Task: estimate the PBE result for TaMo3Se8 (space group P-6m2, hexagonal) (+0.8% (0001) biaxial strain) (remark: doubtful).
Answer: average DOS within approximately ±0.4 eV of the Fermi level 0.196 states/eV per atom

Q: What does r2SCAN give for ZrSiN2O (space group P21, monoclinic)?
A: The hole effective mass (harmonic mean over directions) is 2.673 m₀, the Hill shear modulus is 40.72 GPa, the Young's modulus E in the Hill approximation is 103.6 GPa, the Poisson's ratio (Hill) is 0.272 and the isotropic aggregate VP is 6.131 km s⁻¹.